DFT results

Compound; Space group; Functional; Remark; Energy of mixing from Al and Ag in the Fm-3m structure [meV/atom]
Al3Ag; Pm-3m; MACE-MPA-0 (machine-learned potential); doubtful: the cell and its end members may not have kept one structure; 37.63
AlAg; P4/mmm; EAM (force field); -; -38.34